First-principles data

VCrIr<sub>2</sub> (space group P4/mmm) was studied in r2SCAN meta-GGA, where its magnetization M equals 0.00 μ_B/atom. Within r2SCAN with the RPA's correction, V<sub>N</sub><sup>×</sup> in CaZrN<sub>2</sub> (space group R-3m) is found to have a RPA-corrected E<sub>f</sub>(V_N) of 3.17 eV. Ca<sub>7</sub>Mg<sub>4</sub>AuO<sub>12</sub> (space group Cm) was studied in PBE0, where its heat of formation equals -2.58 eV/atom. Within r2SCAN+rVV10, the (110) surface of ZrSnO4 (space group Cmmm) is found to have a surface formation energy of 1.59 J m-2.